r2SCAN+rVV10 gives Si0.5Ge0.5(100)-(2×1), with one H on each dimer atom, after replacing 4.9 H per nm² by F (1.23 nm² cell) (remark: a rebuilt layer, which a real surface needn't reach; from a provisional projection; one random arrangement of the alloy) an ICOHP before modification, averaged over the intact back bonds to the Ge and Si neighbors of surface Si that goes on to bind 1 added F of -5.34 eV and an average ICOHP per intact back bond to Ge or Si on the modified surface, for surface Si coordinated by 1 added F of -5.09 eV.